amorphous HfO2 with 6.7 OH/nm², tricarbonyl(trimethylenemethane)ruthenium adsorbed on a full inhibitor layer of bis(dimethylamino)dimethylsilane (bound by SiMe2(NMe2)2 + H* → SiC4H12N* + C2H7N; 1.7 per nm²), less one molecule per cell,, 1.19 nm² cell | r2SCAN+rVV10 (remark: one patch of a glass that a learned potential made) | shortest distance from the molecule's O to the surface's Hf 2.67 Å | height of the precursor Ru atom above the topmost heavy atom of the undisturbed layer -1.5 Å | net Bader charge of the adsorbed molecule -0.02 e